r²SCAN gives monoclinic Y6BSe3S2 (C2/m) an average imaginary part of the interband relative permittivity (800–2500 nm) of 6.0.
r²SCAN predicts that α-zirconium diantimonide has an average imaginary part of the interband relative permittivity (800–2500 nm) of 35.
r²SCAN predicts that tetragonal MgPd5Au2 intermetallic (I4/mmm) has an average imaginary part of the interband relative permittivity (800–2500 nm) of 32.
r²SCAN gives hexagonal Y2Ru12Si7 (yttrium ruthenium silicide) (P-6) an average imaginary part of the interband relative permittivity (800–2500 nm) of 49.